Simulation summary

Within r²SCAN, cubic W2ReTc (#225) is found to have a density of 17.76 g/cm³, a cohesive energy of 7.38 eV/atom and a states at Fermi level of 0.885 per eV per atom.
rhombohedral Y3Zr9Pt9Au3Sb16 (#160) was studied in r²SCAN, where its density equals 9.01 g/cm³, its energy above competing phases equals 113 meV/atom and its cohesive energy equals 4.99 eV/atom.
cubic W3Mo (#223) was studied in r²SCAN, where its density equals 16.72 g/cm³, its energy above competing phases equals 131 meV/atom, its cohesive energy equals 7.26 eV/atom and its states at Fermi level equals 0.34 per eV per atom.
triclinic CuHgCdZnAlTe5 (#1) was studied in r2SCAN+rVV10, where its density equals 6.12 g/cm³, its energy above competing phases equals 7 meV/atom and its cohesive energy equals 2.81 eV/atom.
Ac4SbS3 (C2/m) was studied in r²SCAN, where its density equals 7.53 g/cm³, its cohesive energy equals 5.26 eV/atom and its states at Fermi level equals 0.439 per eV per atom.
Within r²SCAN, trirutile-type magnesium tantalate is found to have a density of 7.81 g/cm³, an energy above competing phases of 6 meV/atom and a cohesive energy of 6.99 eV/atom.
trigonal Pt2TiO6 (#162) was studied in r2SCAN+U, where its density equals 9.33 g/cm³ and its energy above competing phases equals 93 meV/atom.
Within r²SCAN, orthorhombic Hf4AlC2 (#63) is found to have a density of 11.38 g/cm³, an energy above competing phases of 69 meV/atom, a cohesive energy of 7.06 eV/atom and a states at Fermi level of 0.39 per eV per atom.
CeHfAsO6 (P312) was studied in r²SCAN, where its density equals 6.82 g/cm³, its energy above competing phases equals 149 meV/atom and its cohesive energy equals 6.18 eV/atom.
Within r²SCAN, Pd2Au3 (C2/m) is found to have a density of 16.24 g/cm³, an energy above competing phases of -3 meV/atom, a cohesive energy of 3.80 eV/atom and a states at Fermi level of 0.30 per eV per atom.
Within r²SCAN, hexagonal Sc2NS (#194) is found to have a density of 3.93 g/cm³, an energy above competing phases of 36 meV/atom, a cohesive energy of 6.07 eV/atom and a states at Fermi level of 0.42 per eV per atom.
cubic Cs4Zn6Ga4SnBi12 (#217) was studied in r²SCAN, where its density equals 7.39 g/cm³, its energy above competing phases equals 0 meV/atom and its cohesive energy equals 2.18 eV/atom.
cubic FeCo6Cu (#225) was studied in r²SCAN, where its density equals 8.88 g/cm³, its energy above competing phases equals 121 meV/atom, its cohesive energy equals 4.53 eV/atom and its states at Fermi level equals 0.69 per eV per atom.
trigonal KTl5O3 (#157) was studied in r²SCAN, where its density equals 8.64 g/cm³, its energy above competing phases equals -4 meV/atom and its cohesive energy equals 3.02 eV/atom.
Within r2SCAN+U, hexagonal LiAgCo2O4 (#194) is found to have a density of 6.54 g/cm³ and an energy above competing phases of 3 meV/atom.
Within r²SCAN, cubic SrCdO2 (#227) is found to have a density of 6.48 g/cm³, an energy above competing phases of 28 meV/atom and a cohesive energy of 4.23 eV/atom.
Within r2SCAN+rVV10, hexagonal MoTe (#176) is found to have a density of 6.83 g/cm³, an energy above competing phases of 14 meV/atom, a cohesive energy of 4.49 eV/atom and a states at Fermi level of 0.43 per eV per atom.
Within r2SCAN+rVV10, trigonal GaPHI (#156) is found to have a density of 4.17 g/cm³, an energy above competing phases of 53 meV/atom and a cohesive energy of 2.93 eV/atom.
Within r²SCAN, orthorhombic TaMo2 (#63) is found to have a density of 12.64 g/cm³, an energy above competing phases of 7 meV/atom, a cohesive energy of 6.58 eV/atom and a states at Fermi level of 0.41 per eV per atom.
Fe2Se3S (P21) was studied in r2SCAN+rVV10, where its density equals 6.78 g/cm³, its energy above competing phases equals 20 meV/atom and its cohesive energy equals 3.88 eV/atom.
rhombohedral LiGaAlSnSb (#160) was studied in r2SCAN+rVV10, where its density equals 4.69 g/cm³ and its cohesive energy equals 3.18 eV/atom.
Within r²SCAN, WMo3Re4 (C2) is found to have a density of 16.45 g/cm³, an energy above competing phases of 52 meV/atom, a cohesive energy of 6.85 eV/atom and a states at Fermi level of 0.93 per eV per atom.
Within r²SCAN, cubic Ca3Ga2Si3O12 (#230) is found to have a density of 4.14 g/cm³, an energy above competing phases of -17 meV/atom and a cohesive energy of 6.00 eV/atom.
Within PBEsol, orthorhombic Cr5C4N (#38) is found to have a density of 6.71 g/cm³, an energy above competing phases of -10 meV/atom and a states at Fermi level of 0.24 per eV per atom.
Within r²SCAN, MoON (Pmn21) is found to have a density of 6.15 g/cm³, an energy above competing phases of 189 meV/atom, a cohesive energy of 5.51 eV/atom and a states at Fermi level of 0.37 per eV per atom.
Within r2SCAN+rVV10, CaSnTe2 (P4/nmm) is found to have a density of 5.36 g/cm³, an energy above competing phases of 19 meV/atom and a cohesive energy of 3.76 eV/atom.
orthorhombic MgFe2PdO6 (#33) was studied in r2SCAN+U, where its density equals 5.09 g/cm³ and its energy above competing phases equals 40 meV/atom.
InPF6 (Pa-3) was studied in r2SCAN+rVV10, where its density equals 3.79 g/cm³, its energy above competing phases equals 39 meV/atom and its cohesive energy equals 4.07 eV/atom.
Within r²SCAN, hexagonal MgV2B6 (#191) is found to have a density of 4.23 g/cm³, an energy above competing phases of 27 meV/atom, a cohesive energy of 5.91 eV/atom and a states at Fermi level of 0.36 per eV per atom.
β-manganese selenide was studied in r²SCAN, where its density equals 4.47 g/cm³, its energy above competing phases equals -204 meV/atom and its cohesive energy equals 3.82 eV/atom. Experimentally, MnSe (Fm-3m) has a density of 5.45 g/cm³ and a cohesive energy of 680 kJ/mol (heats of formation).
hexagonal VMoN2 (#187) was studied in r²SCAN, where its density equals 7.80 g/cm³, its energy above competing phases equals 54 meV/atom, its cohesive energy equals 5.87 eV/atom and its states at Fermi level equals 0.48 per eV per atom.
Within r2SCAN+rVV10, Cs2InGaTe4 (C2/c) is found to have a density of 4.88 g/cm³, an energy above competing phases of 3 meV/atom and a cohesive energy of 3.06 eV/atom.